DFT results

crystal	space group	method	remark	highest zone-center phonon frequency [cm-1]
C3H5Br5NNb	Pna21	rVV10	without LO-TO splitting	3048